bare α-quartz SiO2(0001), closed by siloxane bridges, etch step (*O)4Si + HF(g) → (*O)3SiF + *OH (HF breaking the Si-O back bond), cell area 1.44 nm² by transition-state theory on rev-vdW-DF2//r2SCAN+rVV10 (remark: r2SCAN+rVV10 missed its lab check on barriers; a higher saddle may lie on the way) -> log10 of the rate of crossing the barrier in s⁻¹ (from the gas at 1 Torr, per free site, 25 °C) -25.2, log10 of the rate of crossing the barrier in s⁻¹ (from the gas at 1 Torr, per free site, 250 °C) -13.5, log10 of the rate of crossing the barrier in s⁻¹ (from the gas at 1 Torr, per free site, 600 °C) -7.2, log10 of the rate constant of crossing the barrier in s⁻¹ (from the adsorbed state, 25 °C) -19.2, log10 of the rate constant of crossing the barrier in s⁻¹ (from the adsorbed state, 250 °C) -6.3
H-Si(111) surface with each top Si atom singly terminated, etch step (*Si)GeF3 + H2O(g) → *SiH + GeF3(OH)(g) (H2O breaking the last Ge-Si back bond), in-plane cell area of 1.15 nm² by transition-state theory on HSE06-D3(BJ)//r2SCAN+rVV10 with a CCSD(T) cluster correction (remark: r2SCAN+rVV10 missed its lab check on barriers) -> log10 of the rate of crossing the barrier in s⁻¹ (from the gas at 1 Torr, per free site, 25 °C) -35.7, log10 of the rate of crossing the barrier in s⁻¹ (from the gas at 1 Torr, per free site, 250 °C) -19.4, log10 of the rate of crossing the barrier in s⁻¹ (from the gas at 1 Torr, per free site, 600 °C) -10.6, log10 of the rate constant of crossing the barrier in s⁻¹ (from the adsorbed state, 25 °C) -28.3, log10 of the rate constant of crossing the barrier in s⁻¹ (from the adsorbed state, 250 °C) -10.9
otherwise H-covered Si0.5Ge0.5(001)-2×1, reaction SiH2Cl2(g) → SiH2Cl* + Cl* (dissociative adsorption) at the two atoms of one dimer (bare Si and bare Si), 2.46 nm² cell by transition-state theory on RPBE//r2SCAN+rVV10 (remark: r2SCAN+rVV10 missed its lab check on barriers; one random arrangement of the alloy) -> log10 of the rate of crossing the barrier in s⁻¹ (from the gas at 1 Torr, per free site, 400 °C) -1.2, log10 of the rate of crossing the barrier in s⁻¹ (from the gas at 1 Torr, per free site, 600 °C) -0.6, log10 of the rate of crossing the barrier in s⁻¹ (from the gas at 1 Torr, per free site, 800 °C) -0.2, log10 of the rate of crossing the barrier in s⁻¹ (from the gas at 1 Torr, per free site, 1000 °C) 0.2